DFT results

r2SCAN+rVV10 predicts that the reaction Si-C + H2 → Si-H + H-C of one molecule with one Si-C bond in amorphous Si36N22C28H54 (SiCN:H, [H] = 39 at.%) (at one 1.92 Å bond picked as typical, with the attacked Si bonded to 2 N and 2 C, and the leaving C to 4 Si at angles of 98°, 106° and 108° to the bond, at the transition state) (remark: the glass is a bond-switching model; other bonds change too) has a partial-Hessian imaginary frequency (remaining host atoms fixed) of 1081 cm⁻¹, a Si···C separation of the attacked centre and the leaving atom of 2.51 Å, a Si–H distance (attacked atom to the molecule's attacking atom) of 1.65 Å, an attacking hydrogen–transferred hydrogen separation of 1.01 Å and an interatomic distance between the departing C and the migrating H of 1.37 Å.
r2SCAN+rVV10 gives the reaction Si-CH3 + H2O → Si-OH + CH4 of one molecule with one Si-CH3 bond in porous methylated silica glass (SiCOH) containing two CH3 groups per three Si (modeled by Si27C18O45H54) (at one 1.84 Å bond picked for a low product, with the attacked Si bonded to 3 O and 1 C, and the leaving C to 3 H and 1 Si at angles of 110°, 111° and 111° to the bond, at the transition state) (remark: the glass is a bond-switching model) a partial-Hessian imaginary frequency (remaining host atoms fixed) of 1057 cm⁻¹, a Si···C separation of the attacked centre and the leaving atom of 2.17 Å, a distance from the molecule-derived O to the attacked Si site of 1.87 Å, a r(O_mol···H_transferred) of 1.28 Å and an interatomic distance between the departing C and the migrating H of 1.33 Å.